Cs3SbO4 in Pnma
functional: hybrid DFT (HSE06)
high-frequency dielectric constant: 2.77
refractive index (RI): 1.66
birefringence: 0.005
R (below E_g): 0.062
electronic polarizability α_e: 17.6 Å³ per formula unit

Cu2HgIn2S5 in Cm, holes
functional: r²SCAN + SOC
remark: The undoped crystal's own electrons and holes change the coefficient by 10 μV/K or more up to 10¹⁹ per cm³ at 300 K, up to 10²⁰ at 600 K and up to 10²⁰ at 900 K, and the second set's often at heavier doping and lower temperature too. Those values, of which some even have their sign reversed, hang on the gap, and on giving electrons and holes the same relaxation time. r2SCAN usually makes a gap too narrow. HSE06 gives these bands a gap of 0.75 eV
S (300 K, doping 1e+18 cm⁻³): -25 μV K⁻¹
S (300 K, doping 1e+19 cm⁻³): 114 μV K⁻¹
S (300 K, doping 1e+20 cm⁻³): 122 μV K⁻¹
S (300 K, doping 1e+21 cm⁻³): 44 μV K⁻¹